Within PBEsol on HSE06 geometries, a defect pair of a substitutional Li impurity at the Zn site and a substitutional Si impurity at the Ga site in InGaZnO4 (IGZO) (P2/m) (Ga and Zn ordered in rows, charge +1, spin 1/2, about C1 symmetry, nucleus: Si with 4 O at 1.64 to 1.68 Å, part of the defect, 5.08 Å from the atom with the most spin) (remark: the isotropic part lacks core polarization) is found to have a ²⁹Si isotropic hf coupling (Axx + Ayy + Azz)/3 of 0.12 MHz and an anisotropic part b of the silicon-29 hyperfine interaction (where A∥ = a + 2b) of -0.08 MHz.
wurtzite AlN co-doped with Ca (8.33% of cation sites) and Hf (8.33% of cation sites) ((0001) film, biaxial strain ε = -2%, one quasi-random cation arrangement in an Al40Ca4Hf4N48 cell) was studied in r2SCAN+rVV10 (remark: this method missed its lab check), where its basal-plane high-frequency permittivity ε∞,11, 3 ∥ c equals 4.58 and its electronic dielectric constant along [0001] equals 4.83.